amorphous In-Ga-O with In:Ga = 1:2, H atom (neighbours Ga at 1.55 Å (which has 4 O); nearest O at 2.75 and 2.82 Å; H at 2.13 Å) at an O vacancy holding two H (charge +2; as one H on metal and a hydroxyl; the missing O was bonded to 2 In and 1 Ga; nearest metals Ga at 1.9 Å, In at 2.7 Å, Ga at 3.0 Å, Ga at 3.2 Å and In at 3.4 Å) by DFT (r2SCAN) (remark: such values missed their lab check, which had only other elements; a learned potential made the glass) → quadrupole coupling C_Q of ²H 0.075 MHz, field-gradient asymmetry η 0.04
amorphous InGaZnO4 slab bearing 6.9 OH per square nanometer of surface, band of the O-H stretch of OH bonded to two Zn (one mode per cell) at the reacting site before the step O-H* + WF6 → O-WF5* + HF, 1.2 nm² per periodic cell by DFT-PBEsol (remark: one small patch, and a learned potential made the glass) → mean length of the stretching bonds 0.976 Å
dissociation of adsorbed CHCHCHCHCHC into adsorbed CHCCHCHCHC and H on Pt(111) by rev-vdW-DF2 → C-H distance in the transition state (breaking bond) 1.34 Å, magnitude of the transition state's imaginary frequency (rigid slab) 770 cm-1, net Bader charge on the adsorbate in the transition state -0.11 e, zero-point correction to the forward barrier -0.17 eV
Cl adatom on Fe(100) by RPBE (remark: the same calculation in r2SCAN+rVV10 missed its lab check on barriers) → hopping diffusion barrier in the easiest direction 0.061 eV